[PBEsol on HSE06 geometries] wurtzite GaN (P63mc), K on Ga's site, charge +1, spin 3/2, about Cs symmetry, nucleus: Ga with 4 N at 1.92 to 1.96 Å, 1.96 Å from the atom with the most spin, mean of 2 alike (remark: a state with opposed spins is lower; the ground state is unsure; the isotropic part lacks core polarization): Fermi contact term for ⁶⁹Ga = -22.6 MHz, ⁶⁹Ga anisotropic hyperfine parameter b (A∥ = a + 2b) = 0.93 MHz